Computed values

Calculations on VS3 (space group P21/m) (at 600 K) with r2SCAN+rVV10 yield a cubic anharmonic force as a percentage of the harmonic force at classical thermal displacements of 23, a percentage of the inverse lifetime of heat-carrying phonons due to four-phonon collisions of 19 and a Wigner coherence term as a percentage of total κL of 6.
With r2SCAN meta-GGA, we obtain for MgBeSi2As4 (space group I-4) (at 600 K) a 50% thermal conductivity accumulation frequency of 61 cm-1 and a 90% thermal conductivity accumulation frequency of 131 cm-1.